HSE06+D3(BJ) run on TiPt4S3Se7 (P3m1, no. 156), iodine dopant on a sulfur site (IS) (site 1 of 3), 1 in every 9 substituted finished: substitutional energy = 1.12 eV
rVV10 run on Mo3SnS6Se2 (P3m1, no. 156), aluminum dopant on a tin site (AlSn), 1 in every 4 substituted finished: substitutional energy = -2.11 eV
HSE06 run on La2Zn3Ga4Sn (C222), Al substituting for Ga (site 2 of 3), 1 in 12 finished: substitutional energy = 0.17 eV
HSE06 run on Zn2SnGeN4 (I-4, no. 82), indium dopant on a zinc site (InZn) (site 1 of 2), 1 in every 8 substituted (remark: doubtful: it includes the strain energy of another functional's geometry) finished: substitutional energy = 1.76 eV
vdW-DF run on tetragonal STO, molybdenum dopant on a strontium site (MoSr), 1 in every 8 substituted (remark: doubtful: it includes the strain energy of another functional's geometry) finished: substitutional energy = 7.98 eV
BEEF-vdW run on Zr2GaC (R3m), In substituting for Ga, 1 in 7 finished: substitutional energy = 0.29 eV
r²SCAN run on Ga6AlSb7 (Imm2, no. 44), germanium dopant on a gallium site (GeGa) (site 2 of 3), 1 in every 12 substituted (remark: doubtful) finished: substitutional energy = 1.24 eV
HSE06 run on SnPSe3 (P21/c), Te substituting for Se (site 2 of 3), 1 in 24 finished: substitutional energy = 0.41 eV
LDA run on HfW2MoSi8 (Fmmm, no. 69), arsenic dopant on a silicon site (AsSi) (next to 1 Mo, 5 Si and 4 W), 1 in every 16 substituted (remark: doubtful: it includes the strain energy of another functional's geometry) finished: substitutional energy = 0.75 eV
PET-OMAD-S (machine-learned potential) run on NiAs-type TiSe (P63/mmc), Re substituting for Ti, 1 in 18 finished: substitutional energy = 3.69 eV
PBEsol run on Mg2ZrFeRh4 (P4/mmm), Cd substituting for Mg (site 2 of 2), 1 in 8 finished: substitutional energy = 0.54 eV
PET-OMat-S (machine-learned potential) run on PbTi3O7 (P21/m, no. 11), indium dopant on a lead site (InPb), 1 in every 4 substituted finished: substitutional energy = 0.28 eV
PBEsol run on Cs3LaI6 (P42/m, no. 84), potassium dopant on a cesium site (KCs) (next to 2 Cs and 8 I), 1 in every 12 substituted finished: substitutional energy = 0.32 eV
HSE06 run on Pd2InSb (P-6m2, no. 187), magnesium dopant on an indium site (MgIn), 1 in every 8 substituted (remark: doubtful) finished: substitutional energy = -0.04 eV
PBEsol run on kyanite (Al2SiO5) (P-1), Ag substituting for Al (site 4 of 4), 1 in 8 finished: substitutional energy = 9.32 eV
r²SCAN run on GaAl3As3Sb (Amm2, no. 38), tin dopant on an aluminum site (SnAl) (next to 2 As and 2 Sb), 1 in every 12 substituted finished: substitutional energy = 1.73 eV
r²SCAN run on orthorhombic perovskite SZO (Pnma, no. 62), indium dopant on a strontium site (InSr), 1 in every 8 substituted finished: substitutional energy = 5.32 eV
r²SCAN run on La3Pd4Zn4 (C2/m), Pt substituting for Pd (next to 3 La and 6 Zn), 1 in 12 finished: substitutional energy = -0.58 eV
HSE06 run on D019 Ti3Sn (P63/mmc), Ta substituting for Sn, 1 in 6 finished: substitutional energy = 1.56 eV
rMS-RPBEl run on VMoMnFeAl (R3m, no. 160), gallium dopant on an aluminum site (Ga(Al)), 1 in every 7 substituted (remark: doubtful: it includes the strain energy of another functional's geometry) finished: substitutional energy = 0.32 eV
optPBE-vdW run on AuTeH (P-1, no. 2), iodine dopant on a tellurium site (ITe), 1 in every 12 substituted (remark: doubtful: it includes the strain energy of another functional's geometry) finished: substitutional energy = 0.07 eV
PBEsol run on HfSn3S5Se3 (Cm, no. 8), bromine dopant on a selenium site (BrSe) (site 2 of 3), 1 in every 6 substituted finished: substitutional energy = -0.67 eV
r²SCAN run on AuAg2In (I-4m2, no. 119), tin dopant on an indium site (SnIn), 1 in every 8 substituted finished: substitutional energy = 0.42 eV
r²SCAN run on Cd2ZnSe3 (P31m), Te substituting for Se (next to 3 Cd and 1 Zn), 1 in 18 finished: substitutional energy = 0.67 eV